Within MGGAC, a 2D sheet of monoclinic AsSeCl in P2₁/m (1 layer) is found to have a computed band gap of 1.60 eV.

Within PET-OMAD-S (machine-learned potential), the (001) face of monoclinic VSr₂N₃ in C2/c (6.1 Å film) is found to have a surface energy of 1.00 J/m².

Within GGA-PBEsol, the (100) face of tetragonal AgAu₃ in I4/mmm (4.1 Å film) is found to have a density of states within about 0.2 eV of the Fermi level of 0.309 states/eV per atom.

The (100) surface of CoPt3Ni2 in C2/m (19.4 Å film) was studied in r²SCAN, where its density of states within about 0.2 eV of the Fermi level equals 0.899 states/eV per atom, its spin polarisation near the Fermi level equals -59.14 % and its largest spin moment on one atom equals 2.192 μB.

hexagonal SnPd₂Y in P6₃/mmc was studied in HSE, where its computed band gap equals 0.00 eV. As measured, SnPd2Y (phase not stated) has a band gap of 0 eV (a metal, no gap).

Se substituting for P (site 4 of 8) in TlP5 in Pmc21 (1 in 20) was studied in r²SCAN, where its lattice constant a equals 6.510 Å, its lattice constant b equals 7.106 Å, its lattice constant c equals 12.64 Å, its mean distance from the doped site to its 2 nearest neighbours equals 2.597 Å and its change in volume per atom equals 2.174 %.

Gallium-site tin (next to 1 In and 3 Se) in hexagonal GaInSe₂ in P6̄m2 (1 in 12) was studied in HISS, where its computed gap between filled and empty levels equals 0.124 eV and its largest spin moment on one atom equals 0.165 μB.

Within r²SCAN, As substituting for S in RbKS in Pnma (1 in 8) (remark: doubtful) is found to have a computed widest gap near the Fermi level of 1.367 eV.

Within GGA-PBEsol, the (112̄0) face of rhombohedral Ga₂In₃P₄Sb in R3m (8.2 Å film) is found to have a computed smallest direct gap of 1.238 eV.

Within GGA-PBEsol, the (100) surface of Ti2Zn5Si in Pbam (10.9 Å film) is found to have a computed band gap of 0.00 eV.

A neutral vacancy on the germanium sublattice (site 1 of 7) in monoclinic Ge₇Si₂C₃ in Cm (36-atom cell, from the pure elements) was studied in DFT-LDA (remark: doubtful: it includes the strain energy of another functional's geometry), where its formation energy equals 1.54 eV.

tetragonal Al₅Sc₄Mg in P4/mmm was studied in GGA-PBEsol (remark: without LO-TO splitting), where its highest zone-center phonon frequency equals 287 cm⁻¹.